DFT results

[mBEEF] Ti₅In intermetallic (space group No. 65), ε_[010] = +0.75%, uniaxial: calculated band gap = 0.00 eV
[MACE-MPA-0+D3(BJ) (machine-learned potential)] rubidium potassium cadmium oxide RbKCdO₂ (space group No. 107), (001) plane strained biaxially by +3%: volume = 24.4 Å³/atom
[MACE-MPA-0 (machine-learned potential)] VTaS4 (space group P-1): volume = 18.8 Å³/atom
[PET-OMAD-S (machine-learned potential)] LiNbIrTl intermetallic (space group No. 216): shear modulus (Hill average) = 44.65 GPa, Young's modulus (Hill average) = 122.4 GPa, elastic constant C11 = 187.7 GPa, elastic constant C12 = 142.4 GPa, elastic constant C44 = 70.19 GPa, Poisson's ratio (Hill average) = 0.370
[mBEEF] copper silicide Cu₅Si (space group No. 189): volume = 11.4 Å³/atom
[TPSSh] magnesium silver tin selenide MgAg₂SnSe₄ (space group No. 121), (110) plane strained biaxially by +0.75%: calculated band gap = 0.85 eV
[DFT-PBEsol] titanium cobalt nickel silicide TiCo₂NiSi₅ (space group No. 156), ε_[112̄0] = +0.8%, uniaxial: reflectance at 589 nm = 48.87 %, refractive index at 589 nm = 4.226, extinction coefficient at 589 nm = 2.398, refractive index at 193 nm = 1.650, extinction coefficient at 193 nm = 2.743
[MS-PBEl] Cs₂HAuCl₆ (space group No. 139): calculated band gap = 2.11 eV
[rev-vdW-DF2] TiMnTe4 (space group P-3m1): energy of formation = -0.45 eV/atom
[MACE-MPA-0 (machine-learned potential)] HgCu7 (space group Fm-3m): shear modulus (Hill average) = 42.48 GPa, Young's modulus (Hill average) = 113.9 GPa, elastic constant C11 = 147.0 GPa, elastic constant C12 = 105.4 GPa, elastic constant C44 = 68.30 GPa, Poisson's ratio (Hill average) = 0.341
[DFT-r2SCAN] Sc₅Sn₃ intermetallic (space group No. 193): calculated band gap = 0.00 eV
[r2SCAN-L] SnClI₃ (space group No. 186): calculated smallest direct gap = 1.893 eV
[HSE06+D3] aluminum indium sulfide AlInS₃ (space group No. 160) (remark: doubtful: two programs disagree under rev-vdW-DF2): calculated smallest direct gap = 2.845 eV
[r2SCAN+D3(BJ)] cadmium tin oxide CdSn₃O₄ (space group No. 107): hole mass (harmonic mean over directions) = 0.661 m_e
[PET-OMat-S (machine-learned potential)] ZrFeCoIn intermetallic (space group No. 216) (remark: without LO-TO splitting): top optical phonon = 218 cm-1
[PET-OMAD-S (machine-learned potential)] Al₄In₂N₅Sb (space group No. 156) (remark: without LO-TO splitting): top optical phonon = 804 cm-1
[rigid-ion Morse (force field)] calcium tin oxide Ca₂SnO₄ (space group No. 55), (010) plane strained biaxially by +3%: energy relative to the unstrained cell = 15.16 meV/atom, mean in-plane stress, positive in tension = 5.961 GPa
[DFT-PBEsol] FeNaO₆I (space group No. 149), at a pressure of 5 GPa: net moment = 0.22 μB/atom
[PET-OMAD-S (machine-learned potential)] Zn₂Cd₅S₆Se (space group No. 160): volume = 23.6 Å³/atom
[DFT (LDA)] palladium silicide Pd₂Si (space group No. 225): bulk modulus = 196 GPa
[DFT-PBEsol] Mn₆NiBi₂ intermetallic (space group No. 189) (remark: not the ground state): energy of formation = 0.49 eV/atom
[DFT-PBEsol] Sn₃GeO₈ (space group No. 71), (001) plane strained biaxially by -0.8%: median energy of the optical transitions = 8.615 eV, energy relative to the unstrained cell = 2.886 meV/atom, mean in-plane stress, positive in tension = -4.642 GPa
[DFT-PBEsol] Ba5SrLa2In8 (space group I4/mmm), +2% biaxial strain in the (100) plane: density of states within about 0.4 eV of the Fermi level = 0.746 states/eV per atom, energy relative to the unstrained cell = 6.332 meV/atom, mean in-plane stress, positive in tension = 1.410 GPa
[DFT-r2SCAN] FeBaTeO₆ (space group No. 149): calculated band gap = 0.83 eV